Calculated properties

formula & symmetry & case & functional & remark & result \\
\hline
W$_{14}$TiHf & Cmmm & neutral W vacancy (site 6 of 6), 32 atoms per supercell & PBEsol & - & electronic density of states near the Fermi level (within about 0.4 eV) 0.565 states/eV per atom \\
Al$_4$NiIr$_2$Ru & P4mm & Ag atom occupying an Ir lattice site (14-fold site), substitution level 1/8 & HSE03 & - & electronic density of states near the Fermi level (within about 0.4 eV) 0.214 states/eV per atom \\
AuCoSr$_2$N & P4/mmm & neutral Co on the Au site, 30 atoms per supercell & r2SCAN+rVV10 & doubtful: the cells may be in different spin or electronic states, so their differences needn't come from the stated change & electronic density of states near the Fermi level (within about 0.4 eV) 0.441 states/eV per atom \\
Rh$_2$CaGe$_2$ & I4/mmm & Zr atom occupying a Ca lattice site, substitution level 1/5 & r2SCAN & - & electronic density of states near the Fermi level (within about 0.4 eV) 0.397 states/eV per atom \\
Zn$_4$CaSr$_3$ & P4/mmm & La atom occupying a Ca lattice site, substitution level 1/4 & HSE06 & - & electronic density of states near the Fermi level (within about 0.4 eV) 0.612 states/eV per atom \\
AuLaBa$_2$ & P4mm & Ga atom occupying an Au lattice site, substitution level 1/8 & r2SCAN & - & electronic density of states near the Fermi level (within about 0.4 eV) 1.188 states/eV per atom \\
Pd$_5$Pt$_2$ & C2/m & neutral Pd vacancy (next to 6 Pd and 6 Pt), 28 atoms per supercell & N12 & - & electronic density of states near the Fermi level (within about 0.4 eV) 1.661 states/eV per atom \\
Ga$_6$MoHf & P4/mmm & - & BEEF-vdW & - & electronic density of states near the Fermi level (within about 0.4 eV) 0.421 states/eV per atom \\
TaTi$_5$C$_5$ & P$\bar{1}$ & - & TM & - & electronic density of states near the Fermi level (within about 0.4 eV) 0.358 states/eV per atom \\
MgPd14Sb & P4/mmm & - & OFR2 & - & electronic density of states near the Fermi level (within about 0.4 eV) 1.158 states/eV per atom \\
MgScPt4Si2 & Amm2 & neutral Pt-on-Si antisite (6-fold site), 24-atom cell & mBEEF & - & electronic density of states near the Fermi level (within about 0.4 eV) 0.379 states/eV per atom \\
Ga$_2$ScLa & P4/mmm & Hf atom occupying a La lattice site, substitution level 1/8 & HSEsol & - & electronic density of states near the Fermi level (within about 0.4 eV) 0.449 states/eV per atom \\
AlZrSr$_2$O$_6$ & Fm$\bar{3}$m & W atom occupying a Zr lattice site, substitution level 1/4 & vdW-DF3-opt1 & - & electronic density of states near the Fermi level (within about 0.4 eV) 0.335 states/eV per atom \\
Sc6Ag5Bi & C2/m & Lu substituting for Sc (next to 6 Ag, 2 Bi and 6 Sc), 1 in 12 & HSEsol & - & electronic density of states near the Fermi level (within about 0.4 eV) 0.563 states/eV per atom \\
W$_3$TaS$_7$Se & Pm & P atom occupying a S lattice site (site 5 of 7), substitution level 1/28 & TASK & - & electronic density of states near the Fermi level (within about 0.4 eV) 0.223 states/eV per atom \\
Y25Sb5Se19Cl & C2 & - & PBEsol & - & electronic density of states near the Fermi level (within about 0.4 eV) 0.483 states/eV per atom \\
GaInS$_2$ & I4/mcm & neutral interstitial S, 32 atoms per supercell & r2SCAN+SOC & - & electronic density of states near the Fermi level (within about 0.4 eV) 0.097 states/eV per atom \\
Sn$_3$Cu$_8$Sc & P3m1 & neutral Cu vacancy (site 3 of 4), 36 atoms per supercell & r2SCAN & - & electronic density of states near the Fermi level (within about 0.4 eV) 0.355 states/eV per atom \\
BaSrPt2Sn6 & Amm2 & - & SCAN & - & electronic density of states near the Fermi level (within about 0.4 eV) 0.351 states/eV per atom \\
Ni$_8$Co$_4$Fe$_3$Mn & Pmm2 & Cu atom occupying a Ni lattice site (site 1 of 8), 12.5% Cu substitution & PBEsol & - & electronic density of states near the Fermi level (within about 0.4 eV) 0.924 states/eV per atom; spin polarisation in the vicinity of the Fermi level -27.30 %; total spin magnetic moment of the cell 21.75 Bohr magnetons; largest single-site spin moment (m$_{max}$) 3.145 Bohr magnetons \\
Ir3Ni & P4/mmm & neutral Ni vacancy, 32-atom cell & PBEsol & - & electronic density of states near the Fermi level (within about 0.4 eV) 1.126 states/eV per atom \\
Sn$_2$La$_6$NO & Fm$\bar{3}$m & As atom occupying a N lattice site, substitution level 1/4 & rVV10 & - & electronic density of states near the Fermi level (within about 0.4 eV) 0.845 states/eV per atom \\
Cu$_4$Ti$_3$Si$_2$ & P$\bar{6}$2m & neutral Ti vacancy, 27 atoms per supercell & vdW-DF-cx & - & electronic density of states near the Fermi level (within about 0.4 eV) 0.578 states/eV per atom \\
Ga$_4$Zn$_3$PtSr$_2$ & P$\bar{4}$m2 & neutral Zn vacancy (4-fold site), 30 atoms per supercell & r2SCAN+SOC & - & electronic density of states near the Fermi level (within about 0.4 eV) 0.422 states/eV per atom \\